First-principles data

| Crystal | Symmetry | Theory | Efficiency of an ideal solar cell 0.5 μm thick by direct absorption [%] |
|---|---|---|---|
| Ba2NpVO6 | Fm-3m | r2SCAN shifted to the HSE06 gap | 19.7 |